Simulation summary

trigonal Ca1 Ga2 Li2 Sc1 [P-3m1] / LDA / volume 19.3 Å3/atom
Al4As3Sb [R3m] / MACE-MPA-0 (machine-learned potential) / volume 24.7 Å3/atom